Computed values

Within DFT-PBEsol, the band of the antisymmetric Ti-O stretch of O bonded to three Ti (22 modes per cell) on TiN(111), with a full layer of O in the places of the next N (lateral cell size 0.9 nm²) (remark: such values missed their lab check in r2SCAN+rVV10; an idealized termination; less sure, as it couples to atoms that were held) is found to have a harmonic wavenumber (intensity-weighted mean) of 403 cm-1.
The reaction P (adatom) + As (top layer) → P (top layer) + As (adatom) (incorporation of an adatom) on clean Si(001)-2×1, with its top layer of As (2.36 nm² cell) was studied in r2SCAN+rVV10, where its mean length of the P atom's bonds to the host (as an adatom) equals 2.31 Å and its mean length of the P atom's bonds to the host (in the top layer) equals 2.31 Å.
Within DFT (LDA), wurtzite AlN doped with 25% Sc on the cation sites (ε = -3% (biaxial), (0001) film, Al36Sc12N48 SQS supercell, collective wurtzite-to-wurtzite inversion via the layered-hexagonal geometry) (remark: the same calculation in r2SCAN+rVV10 missed its lab check; real films switch at far lower fields) is found to have an intrinsic coercive field from the path's steepest slope (forward) of 38.8 MV/cm and an intrinsic coercive field from the path's steepest slope (backward) of 38.7 MV/cm.
Al on C's site in C in Fd-3m (charge 0, spin 1/2, about C3v symmetry, nucleus: C with 4 C at 1.54 Å, 2.73 Å from the atom with the most spin, mean of 3 alike) was studied in r2SCAN on HSE06 geometries (remark: in a test radical the isotropic part was over 25% off the all-electron value), where its isotropic ¹³C hyperfine coupling a equals -3.07 MHz and its axial ¹³C hyperfine coupling b (A∥ = a + 2b) equals 0.66 MHz.
gaseous SbHMe2⁺ (doublet, cation of: hydridodimethylantimony) was studied in ωB97X-D3(BJ), where its zero-point energy equals 2.185 eV.
The 11 non-hydroxyl O atoms (those within 4 Å of the defect) at interstitial H (charge +1; as a hydroxyl; nearest metals In at 2.6 Å, Zn at 2.7 Å, In at 2.7 Å, In at 2.7 Å and In at 2.8 Å) in amorphous In-Ga-Zn oxide (In:Ga:Zn = 2:1:2) was studied in DFT-r2SCAN (remark: not checked against measurements; a learned potential made the glass; without the cell's charged background, about 0.2 eV higher per unit of positive charge), where its mean initial-state O 1s binding-energy shift (relative to the same atoms without the defect) equals 0.13 eV.
Within ωB97X-D3(BJ), gaseous ZnMe2(thf)⁺ (doublet, cation of: dimethyl(tetrahydrofuran)zinc) is found to have a Hirshfeld charge on the Zn atom of 0.56 e, a least positive Hirshfeld charge on one methyl ligand of -0.06 e, a most positive Hirshfeld charge on one methyl ligand of 0.14 e, a Hirshfeld charge on the tetrahydrofuran ligand of 0.36 e, a Hirshfeld spin population on the Zn atom of 0.13 and a lowest Hirshfeld spin population on one methyl ligand of 0.20.
Within HSE06 on r2SCAN geometries, an O atom (bonded to 3 Ga; 2.39 Å from the defect) at interstitial H (charge -1; as H on metal; nearest metals Ga at 1.5 Å, Ga at 2.9 Å, Ga at 2.9 Å, Ga at 3.0 Å and Ga at 3.3 Å) in amorphous Ga2O3 (remark: such values missed their lab check; a learned potential made the glass; usually not the lowest form at this charge) is found to have a quadrupole coupling C_Q of ¹⁷O of 5.97 MHz.
Within PBEsol ΔSCF on r2SCAN+rVV10 geometries, a Hf atom (bonded to 3 N and 5 C) of intact adsorbed HfCp(NMe2)3 on hydroxylated (-111) face of monoclinic-phase HfO2 bearing 2.3 terminal and 2.3 bridging OH groups per square nanometer (θ = 0.76 nm⁻²) (remark: not checked against measurements; less sure for a transition metal in a compound) is found to have a core-level Hf 4f7/2 binding-energy shift (relative to Hf bonded to 3 N and 5 C in gaseous HfCp(NMe2)3) of 0.73 eV.
Carbon replacing silicon adjacent to the hydrogen interstitial in zinc-blende Si0.5Ge0.5 (an ordered alloy, charge 0, spin 1/2, about C3v symmetry, nucleus: Ge with 4 Si at 2.39 to 2.40 Å, 3.65 Å from the atom with the most spin, mean of 3 alike) was studied in r2SCAN on HSE06 geometries, where its net spin on the atom (in its Voronoi cell) equals 0.030 electrons.
the aqueous conversion of [Ce(C2H3O2)2(H2O)6]⁺ (capped square antiprismatic, doublet, ligand bound by 3 carboxyl O) to [Ce(C2H3O2)2(H2O)5]⁺ (capped square antiprismatic, doublet, ligand bound by 4 carboxyl O) (balanced by liquid water; ligand, in any protonation state: acetate) was studied in ωB97M-V/SMD//B3LYP-D4 with 12 explicit outer waters and a learned potential's vibrations (remark: not checked against measurements; unsure by about 10 kJ/mol), where its standard Gibbs energy change at 25 °C equals 6.0 kJ/mol.
Within DFT-r2SCAN, a Ga atom (bonded to 5 O and 1 H; to 5 O without the defect; 1.84 Å from the defect) at an O vacancy holding one H (charge -1; as H on metal; the missing O was bonded to 2 In and 2 Ga; nearest metals Ga at 1.9 Å, Ga at 2.4 Å, In at 2.5 Å, In at 2.6 Å and In at 2.7 Å) in amorphous oxide of In and Ga in the atomic ratio 1:2 (remark: not checked against measurements; a learned potential made the glass; metals trap two of the electrons, and in HSE06 such forms are almost never as stable as charge +1; without the cell's charged background, about 0.2 eV higher per unit of positive charge; with the core hole its sign may differ) is found to have an initial-state Ga 1s binding-energy shift (relative to its element's mean in the defect-free film) of -0.11 eV and an initial-state Ga 1s binding-energy shift (relative to the same atom without the defect) of 0.13 eV.
Si in bcc Mo at the Σ = 3 symmetric tilt boundary, GB plane (111), rotation axis [1-10] (one segregated atom for every 0.69 nm² of boundary) was studied in RPBE (remark: the same calculation in r2SCAN missed its lab check), where its segregation energy from a substitutional site in bulk Mo (negative if bound) (most stable site) equals -0.86 eV.
Within r2SCAN + T-matrix and Boltzmann transport, molybdenum replacing silicon in 4H-silicon carbide in P63mc (4H phase, k-type Si position, uncharged defect, 2 unpaired e⁻, mean over all directions) (remark: this method missed its lab check; leaves out scattering by the defect's spin or reorientation) is found to have a threshold defect concentration (lowering the lattice thermal conductivity at 300 K by 10%) of 1.6e+18 cm⁻³ and a threshold defect concentration (lowering the lattice thermal conductivity at 300 K by 50%) of 5.1e+19 cm⁻³.
Copper replacing titanium in rutile titania (charge -1, spin 1, about D2h symmetry, nucleus: Cu with 6 O at 1.99 Å, part of the defect and with the most spin) was studied in PBEsol on HSE06 geometries, where its net spin on the atom (in its Voronoi cell) equals 0.895 electrons.
Within r2SCAN molecular dynamics, a primary As recoil in gallium(III) arsenide in F-43m (PKA coordinated by 4 Ga, 144-atom supercell, 0 K, recoil direction [0.17 -1 0.01], 48° from the direction to a bonded neighbor, impact parameter 1.6 Å with the Ga atom 4.4 Å ahead, single trajectory, PKA energy 15.7 eV) is found to have a kinetic energy of the struck atom (at 680.5 fs) of 0.01 eV.